Calculated properties

crystal; symmetry; system; functional; remark; interatomic distance between Cl and the closest of the tin atoms neighboring it or its unrelaxed position [Å]; radial force constant for the shortest Cl–Sn contact (counting Sn atoms neighbouring Cl or its unrelaxed site) [eV/Å²]; d(Cl–Sn) for the 2nd–3rd closest Sn neighboring Cl or its starting site [Å]; longitudinal force constant between Cl and each of the 2nd to 3rd nearest Sn atoms neighboring it or its starting site [eV/Å²]; interatomic distance between Cl and the closest of the oxygen atoms neighboring it or its unrelaxed position [Å]; radial force constant for the shortest Cl–O contact (counting O atoms neighbouring Cl or its unrelaxed site) [eV/Å²]
rutile SnO2; P42/mnm; Cl on O's site, charge +1; DFT-PBEsol; its small supercell probably lowers the symmetry; 2.37; 8.6; 2.42; 7.2; 2.76; 3.7